DFT results

DFT (r2SCAN) gives GeSi3O8 (C2/m) (uniaxial [001] strain of -1%) a conduction-band effective mass of 0.48 m₀.
optB88-vdW gives TaReS2Se2 (R3m) a formation energy from the elements of -0.7 eV atom⁻¹.